{"compound": "MgVO₂", "space_group": "R-3m, No. 166", "method": "GW (G0W0 from r2SCAN)", "calculated band gap [eV]": 2.76}
{"compound": "SrCaH₄", "space_group": "Pnma, No. 62", "method": "DFT-r2SCAN", "quadrupole coupling size (Ca) [MHz]": 1.90, "highest NQR line (Ca) [MHz]": 0.399}
{"compound": "Mg4GaSn3", "space_group": "Pmm2", "method": "DFT-r2SCAN", "reflectance (450 nm) [%]": 70, "reflectance (550 nm) [%]": 64, "reflectance (633 nm) [%]": 58, "reflectance (650 nm) [%]": 57}
{"compound": "C10H9CdNO8", "space_group": "P-1", "method": "r2SCAN+rVV10", "electron mass (at 12° from c) [m_e]": 9.5, "electron mass (at 11° from a) [m_e]": 19}
{"compound": "Mg₈PtAg₂", "space_group": "C2/m, No. 12", "method": "DFT-r2SCAN", "plasma frequency [eV]": 5.97, "rms Fermi velocity [×10⁵ m/s]": 8.99, "resistivity times mean free path [×10⁻¹⁶ Ω m²]": 13.2, "lowest plasma frequency [eV]": 5.22, "highest plasma frequency [eV]": 6.35, "resistivity times mean free path along best axis [×10⁻¹⁶ Ω m²]": 12.0}
{"compound": "Nb₃PtC", "space_group": "Cmcm, No. 63", "method": "DFT-r2SCAN", "shear modulus [GPa]": 82.0, "Young's modulus [GPa]": 220, "Poisson ratio": 0.34, "density [g/cm³]": 10.6, "hydrostatic bulk modulus [GPa]": 233, "universal anisotropy index": 0.34}
{"compound": "Mn₂Co₂Al₇", "space_group": "C2/m, No. 12", "method": "DFT-r2SCAN", "largest spin moment within a sphere [μB]": 2.65}
{"compound": "Ba₂(PO₄)I", "space_group": "P2₁/c, No. 14", "method": "DFT-r2SCAN", "calculated least direct gap [eV]": 5.04, "calculated band gap with spin-orbit coupling [eV]": 4.78}
{"compound": "PaS2", "space_group": "P-62m", "method": "DFT-r2SCAN", "volume [Å³ per atom]": 20.9}
{"compound": "V₆AuSb", "space_group": "Pm-3, No. 200", "method": "DFT-r2SCAN", "electrons per atom (filled shells, V 3d)": 4.0, "band centre from the Fermi level (filled shells, V 3d) [eV]": -1.53, "electrons per atom (filled shells, Au 5d)": 9.4, "band centre from the Fermi level (filled shells, Au 5d) [eV]": -5.65, "electrons per atom (filled shells, Sb 5s)": 1.5, "band centre from the Fermi level (filled shells, Sb 5s) [eV]": -11.10}
{"compound": "CaSO₄", "space_group": "I4₁/a, No. 88", "method": "DFT-r2SCAN", "mean Bader charge (Ca) [e]": 1.70, "mean Bader charge (S) [e]": 4.10, "mean Bader charge (O) [e]": -1.45}
{"compound": "Ba₂ThZrS₆", "space_group": "P2₁/c, No. 14", "method": "r2SCAN+rVV10", "energy above hull [meV/atom]": 35, "cohesive energy [eV/atom]": 5.79, "density [g/cm³]": 4.82, "formation energy with spin-orbit coupling [eV/atom]": -2.263}
{"compound": "Zn₂InGa₅", "space_group": "Immm, No. 71", "method": "DFT-r2SCAN", "elastic constant (C11) [GPa]": 69.1, "elastic constant (C12) [GPa]": 50.7, "elastic constant (C13) [GPa]": 36.8, "elastic constant (C22) [GPa]": 85.0, "elastic constant (C23) [GPa]": 54.5, "elastic constant (C33) [GPa]": 79.0}
{"compound": "Ra2PI", "space_group": "R-3m", "method": "DFT-r2SCAN", "r2SCAN gap without the coupling [eV]": 1.51}
{"compound": "CaLaPuO₆", "space_group": "P-31c, No. 163", "method": "DFT-HSE06", "calculated least direct gap [eV]": 3.23}
{"compound": "Yb5Pt3", "space_group": "P63/mcm", "method": "DFT-r2SCAN", "bulk modulus [GPa]": 68}